Computed values

1. Na2LiTlF6 in R-3, no. 148: r2SCAN V/N 12.9 Å³/atom
2. CsNa4Pt in I4/mcm, no. 140: r2SCAN calculated band gap 0.00 eV
3. AgF3 in C2/c, no. 15, treated as non-magnetic: r2SCAN ΔEf -1.16 eV atom⁻¹
4. Ta2CoBe3 in P6_3/mmc, no. 194: r2SCAN V/N 11.7 Å³/atom
5. CrNiB in Cmcm, no. 63, treated as non-magnetic: r2SCAN G 158 GPa, Young's modulus E 398 GPa
6. K2NiC2 in P-3m1, no. 164: r2SCAN+rVV10 compression modulus 41 GPa
7. Zr6RuSn2 in P-62m, no. 189: r2SCAN D_calc 7.47 g cm⁻³, energy above the convex hull of competing phases 29 meV per atom, atomization energy per atom 5.72 eV atom⁻¹, total density of states (TDOS) at EF 1.13 per eV per atom
8. AgMn2InTe4 in I-42m: r2SCAN+rVV10 V/N 32.0 Å³/atom
9. KAg3O2 in Ibam, no. 72: HSE06 calculated band gap 1.75 eV
10. LuNbOs2 (110) surface in Fm-3m, no. 225: r2SCAN surface energy γ 2.42 J m-2
11. AsHBr2 in P2_1, no. 4: r2SCAN+D4 D_calc 3.99 g cm⁻³
12. Sc2Al3Si2 in C2/m: PBE net spin moment 0.00 μB per atom